r2SCAN+rVV10 gives a top Hf atom (originally bonded to 5 F and 1 O) carrying 2 py (py = pyridine) on amorphous HfO2 with 6.7 F per nm² (1.19 nm² cell) (remark: a state may be metastable; one patch of a glass that a learned potential made; the surface is metastable, as it has a lower form) a Bader atomic charge of Hf of 2.75 e, a combined Bader charge of the ligands of 0.22 e, a Δz of the Hf atom (positive outward) of 0.08 Å, a shortest bond length between the Hf atom and the surface of 1.92 Å and a N$_{b}$(Hf–surface), remaining of 5.

r2SCAN+rVV10 predicts that a top Hf atom (originally bonded to 6 O) carrying 2 acnac (the surface has 2 H on its O atoms; acnac = 4-iminopent-2-en-2-olate) on m-HfO$_{2}$(-111), clean surface (surface unit cell of 1.31 nm²) (remark: a state may be metastable) has a Bader atomic charge of Hf of 2.76 e, a combined Bader charge of the ligands of -1.38 e, a Δz of the Hf atom (positive outward) of 0.04 Å, a shortest bond length between the Hf atom and the surface of 2.05 Å and a N$_{b}$(Hf–surface), remaining of 5.

r2SCAN+rVV10 predicts that the added Hf atom (originally bonded to 6 F) carrying 3 acac (the surface has 3 F fewer) on HfF4(100) with one added HfF4 unit (1.52 nm² cell) (remark: a state may be metastable; crowded by its periodic images) has a Bader atomic charge of Hf of 2.81 e, a combined Bader charge of the ligands of -1.80 e, a Δz of the Hf atom (positive outward) of 0.75 Å, a shortest bond length between the Hf atom and the surface of 2.06 Å and a N$_{b}$(Hf–surface), remaining of 2.

r2SCAN+rVV10 predicts that a top Hf atom (originally bonded to 6 F) carrying 3 SCH3 (the surface has 3 F fewer) on HfF$_{4}$(100) (surface unit cell of 1.52 nm²) (remark: a state may be metastable) has a Bader atomic charge of Hf of 2.57 e, a combined Bader charge of the ligands of -1.47 e, a Δz of the Hf atom (positive outward) of 0.18 Å, a shortest bond length between the Hf atom and the surface of 2.06 Å and a N$_{b}$(Hf–surface), remaining of 4.